Computed values

| Formula | Space group | Case | Theory | Remark | Result |
|---|---|---|---|---|---|
| AgBO<sub>2</sub> | I-42d, no. 122 | - | HLE17 | - | hole conductivity effective mass (directional harmonic mean) 2.352 mₑ |
| ordered NaBa<sub>0.75</sub>Sr<sub>0.25</sub>As | P-43m, no. 215 | - | CAM-B3LYP | - | computed band gap 4.0 eV |
| ordered VNbMo<sub>0.5</sub>W<sub>0.5</sub>P<sub>3</sub> | R3, no. 146 | - | MACE-MPA-0 (machine-learned potential) | - | incompressibility 225 GPa |
| PtGeS | P2<sub>1</sub>3, no. 198 | - | evGW@r²SCAN | - | computed band gap 1.8 eV |
| Cd<sub>2</sub>HgZn<sub>3</sub>S<sub>6</sub> | P3m1, no. 156 | - | vdW-DF-C09 | - | computed band gap 1.0 eV |
| Cd<sub>2</sub>Pb<sub>3</sub>S<sub>3</sub>Se<sub>2</sub> | Imm2, no. 44 | - | HSE06 | - | computed band gap 1.6 eV |
| Y2O2Te | I4/mmm | +1.6% biaxial strain in the (110) plane | PET-OMAD-S (machine-learned potential) | - | total energy per atom referenced to zero strain 4.896 meV/atom; mean in-plane normal stress in the tension-positive convention 2.468 GPa |
| Au3P2 | P-4m2 | - | PBEsol | without LO-TO splitting | highest Γ-point phonon frequency 260 cm⁻¹ |
| Sc<sub>4</sub>Au<sub>6</sub>CuPd | I4mm, no. 107 | - | HSE06 | - | E<sub>f</sub> -0.8 eV per atom |
| Rb<sub>2</sub>MnSnS<sub>4</sub> | I-42m, no. 121 | - | Hartree-Fock | - | largest atomic spin magnetic moment 4.816 μ_B |
| VPd<sub>2</sub>Ag | P4/mmm, no. 123 | - | LAK | - | D(E) averaged from about 0.2 eV below to about 0.2 eV above E<sub>F</sub> 0.894 states/eV per atom; mean magnitude of the group velocity on the Fermi surface 3.404 10⁵ m/s |
| HfW2N2 | Immm | - | r2SCAN | - | D(E) averaged from about 0.2 eV below to about 0.2 eV above E<sub>F</sub> 0.342 states/eV per atom; isotropically averaged Drude plasma energy 4.392 eV; direction-averaged ρλ 13.66 10⁻¹⁶ Ω m² |
| CaMgAgAuCd | C222<sub>1</sub>, no. 20 | at the lattice parameters of CaMgAgAuZn | r2SCAN | - | lowest optical-branch frequency at the BZ center (negative for an imaginary mode) 19.68 cm⁻¹ |
| Ti<sub>5</sub>CrSe<sub>6</sub> | P-31m, no. 162 | - | PBEsol+SOC | - | D(E) averaged from about 0.4 eV below to about 0.4 eV above E<sub>F</sub> 0.782 states/eV per atom; largest atomic spin magnetic moment 2.667 μ_B; largest magnitude of the atomic orbital moment μ<sub>L</sub> 0.013 μ_B |
| NiAg<sub>3</sub> | P4/mmm, no. 123 | - | HSE06 | - | lowest optical-branch frequency at the BZ center (negative for an imaginary mode) 91.09 cm⁻¹ |
| Rb2CdF2I2 | I4/mmm | -1% biaxial strain in the (001) plane | r2SCAN | - | atomic volume 28 Å^3/atom |